| Crystal | Symmetry | Functional | Remark | Mixing enthalpy with respect to Fm-3m ZrC and Fm-3m NbC [meV per atom] |
|---|---|---|---|---|
| NbZr2C3 | Immm | LDA (VWN) | doubtful: it includes the strain energy of another functional's geometry | -15.16 |